Calculated properties

orthorhombic CaRhBi(001) surface (Pnma), 15.9 Å film by PBEsol (remark: doubtful: this method may have relaxed the cell to another structure than the given one) -> DOS near EF (about ±0.2 eV) 0.643 states/eV per atom
cubic Rb₂NbCl₆ (Fm3̄m), Ta_Nb, 1 in 4 by OFR2 (remark: doubtful: it includes the strain energy of another functional's geometry) -> substitutional energy -0.01 eV
hexagonal Ba₃SnN(112̄0) surface (P6₃/mmc), 7.6 Å film by PET-OMAD-S (machine-learned potential) -> specific surface energy 0.29 J/m^2
orthorhombic aluminium arsenate (AlAsO₄) (Cmmm), (100)-oriented surface, 12.0 Å film by PBEsol -> E_vac − EF 7.78 eV
rhombohedral Sc₄Ag₂CuAl(112̄0) surface (R3̄m), 4.7 Å film by HSE06 -> DOS near EF (about ±0.2 eV) 0.810 states/eV per atom
tetragonal V₄CrCo (P4/mmm) by r2SCAN -> DOS near EF (about ±0.2 eV) 0.849 states/eV per atom
triclinic potassium trichloride (KCl₃) (P1̄) by PBEsol+D3(BJ) -> calculated minimum direct energy gap 2.412 eV
2H-copper(I) aluminate, Zr_Al, 1 in 8 by HSE06 -> calculated width of the largest electronic gap close to EF 2.796 eV, calculated gap between the highest occupied and lowest unoccupied levels 0.000 eV
tetragonal YCu₄P₂(001) surface (P4₂/mnm), 5.6 Å film by r2SCAN+SOC -> DOS near EF (about ±0.2 eV) 0.298 states/eV per atom
orthorhombic copper indium disulfide (CuInS₂) (Pnma), (100)-oriented surface, 19.2 Å film by HSE06 -> calculated minimum direct energy gap 1.651 eV [expt.: bulk CuInS2 (chalcopyrite, I-42d): band gap 1.54 eV (298 K)]
La2Pt3IrSn4 (C222), neutral La vacancy, 30-atom cell, from the pure elements by vdW-DF-cx (remark: doubtful: it includes the strain energy of another functional's geometry) -> ΔEf 4.41 eV
Mo₂Zn, (101̄0) thin film, about 12 Å thick ({211} on the underlying cubic axes) by WC -> E_vac − EF 3.96 eV